Simulation summary

| compound | space group | system | method | remark | result |
|---|---|---|---|---|---|
| HfCu2 | P6/mmm, #191 | +0.75% biaxial strain in the (0001) plane | r²SCAN | - | electronic density of states near the Fermi level (within about 0.2 eV) 0.447 states/eV per atom; mean Fermi velocity ⟨vF⟩ 4.722 10⁵ m/s; average in-plane stress (tensile positive) 1.992 GPa |
| HfCu2Al | Fm-3m, #225 | on the lattice of TiCu2Al | r²SCAN | - | mean nearest-neighbor separation 2.590 angstrom; average nearest-neighbor distance at the 8-coordinate Hf site 2.590 angstrom |
| Ga3BNSb3 | Amm2, #38 | - | vdW-DF2 | - | electronic density of states near the Fermi level (within about 0.2 eV) 0.260 states/eV per atom; Voigt–Reuss–Hill shear modulus 26.85 GPa; polycrystalline Young's modulus (Hill) 67.65 GPa; νH 0.260; longitudinal acoustic velocity (polycrystalline average) 3.999 km/s; aggregate shear-wave velocity VS 2.278 km/s |
| LaCoAl5 | P4/mmm, #123 | - | PBEsol | without LO-TO splitting | highest-frequency Γ mode without LO–TO splitting 377 cm⁻¹ |